Simulation summary

According to PBE0-D3(BJ)//ωB97X-D3(BJ), gaseous AsH2(OtBu) (name: (tert-butoxy)arsine) (remark: not checked against measurements) has a vertical ionization energy of 9.45 eV.

According to CCSD(T)//ωB97X-D3(BJ), gaseous SnMe2F2 (name: difluorodimethyltin) (remark: not checked against measurements) has a vertical ionization energy of 11.07 eV, an adiabatic ionization energy of 10.23 eV, an adiabatic electron affinity of 0.52 eV and an anion vertical detachment energy of 2.48 eV.

According to CCSD(T)//ωB97X-D3(BJ), gaseous SiF2(SMe) (name: difluoro(methanethiolato)silicon) (remark: not checked against measurements) has a vertical ionization energy of 8.75 eV, an adiabatic ionization energy of 7.51 eV, a vertical electron affinity of 1.41 eV, an adiabatic electron affinity of 2.24 eV and an anion vertical detachment energy of 2.99 eV.

According to PBE0-D3(BJ)//ωB97X-D3(BJ), gaseous RuClBr2 (name: dibromochlororuthenium) (remark: not checked against measurements) has a vertical ionization energy of 9.21 eV, a vertical electron affinity of 2.97 eV, an adiabatic electron affinity of 3.62 eV and an anion vertical detachment energy of 4.00 eV.

According to ωB97M-V//ωB97X-D3(BJ), gaseous W(PF3) (name: (trifluorophosphine)tungsten) (remark: not checked against measurements; includes a large, rough spin-orbit shift; a ground state's spin is unsure) has a vertical ionization energy of 7.17 eV and an adiabatic ionization energy of 6.70 eV.

According to PBE0-D3(BJ)//ωB97X-D3(BJ), gaseous GeH2(OH)2 (name: dihydroxygermane) (remark: not checked against measurements) has a vertical ionization energy of 11.03 eV and an adiabatic ionization energy of 10.38 eV.

According to B2GP-PLYP-D3(BJ)//ωB97X-D3(BJ), gaseous RuCl2(OH) (name: dichloro(hydroxo)ruthenium) (remark: not checked against measurements; a ground state's spin is unsure) has a vertical ionization energy of 9.32 eV, an adiabatic ionization energy of 8.91 eV, a vertical electron affinity of 2.49 eV and an adiabatic electron affinity of 2.99 eV.

At the CCSD(T)//ωB97X-D3(BJ) level, gaseous Si(OtBu) (name: (tert-butoxo)silicon) (remark: not checked against measurements) shows a vertical ionization energy of 6.33 eV, an adiabatic ionization energy of 5.86 eV, a vertical electron affinity of 0.24 eV, an adiabatic electron affinity of 0.42 eV and an anion vertical detachment energy of 0.54 eV.

At the B2GP-PLYP-D3(BJ)//ωB97X-D3(BJ) level, gaseous SnFCl3 (name: trichlorofluorotin) (remark: not checked against measurements) shows a vertical ionization energy of 12.33 eV, an adiabatic ionization energy of 11.56 eV, a vertical electron affinity of 1.33 eV, an adiabatic electron affinity of 2.52 eV and an anion vertical detachment energy of 3.62 eV.

According to PBE0-D3(BJ)//ωB97X-D3(BJ), gaseous GeF4(thf) (name: tetrafluoro(tetrahydrofuran)germanium) (remark: not checked against measurements) has a vertical ionization energy of 11.08 eV, an adiabatic ionization energy (the cation is in loosely held pieces) of 9.41 eV, an adiabatic electron affinity (the anion is in loosely held pieces) of 1.29 eV and an anion vertical detachment energy (the anion is in loosely held pieces) of 3.98 eV.

According to CCSD(T)//ωB97X-D3(BJ), gaseous Mo(O2CH)2 (name: bis(formato)molybdenum) (remark: not checked against measurements) has a vertical ionization energy of 8.71 eV and an adiabatic ionization energy of 8.02 eV.

At the B2GP-PLYP-D3(BJ)//ωB97X-D3(BJ) level, gaseous CoH(CO) (name: carbonylhydridocobalt) (remark: not checked against measurements) shows a vertical ionization energy of 9.13 eV and a vertical electron affinity of 0.38 eV.

According to r2SCAN-D4//ωB97X-D3(BJ), gaseous CuMe2 (name: dimethylcopper) (remark: not checked against measurements) has a vertical ionization energy of 8.32 eV and an adiabatic ionization energy (the cation is rearranged) of 7.10 eV.

According to ωB97M-V//ωB97X-D3(BJ), gaseous AgCl(NH3) (name: amminechlorosilver) (remark: not checked against measurements) has a vertical ionization energy of 9.17 eV, an adiabatic ionization energy of 9.14 eV, a vertical electron affinity of 0.30 eV, an adiabatic electron affinity (the anion is in loosely held pieces) of 0.47 eV and an anion vertical detachment energy (the anion is in loosely held pieces) of 1.71 eV.

At the r2SCAN-D4//ωB97X-D3(BJ) level, gaseous Si(nBu)F3 (name: butyltrifluorosilane) (remark: not checked against measurements) shows a vertical ionization energy of 10.76 eV and an adiabatic ionization energy of 9.85 eV.

At the B2GP-PLYP-D3(BJ)//ωB97X-D3(BJ) level, gaseous BCl(OMe) (name: chloro(methoxo)boron) (remark: not checked against measurements) shows a vertical ionization energy of 8.31 eV, an adiabatic ionization energy of 6.51 eV, a vertical electron affinity of 0.34 eV, an adiabatic electron affinity of 0.80 eV and an anion vertical detachment energy of 1.48 eV.